Calculations on Ga₆AlN₇ in I4̄m2 with DFT-HSE06 yield a computed minimum direct energy gap of 3.321 eV.

With GW (G0W0@PBEsol), we obtain for PbCd₄Te₂Se₃ in Cm a computed minimum direct energy gap of 2.023 eV.